First-principles data

RPA@r2SCAN gives trigonal PtPdCa2O6 [P312] a ΔE_mix vs. P6322 CaPdO3 and P6322 CaPtO3 of -1.236 meV per atom.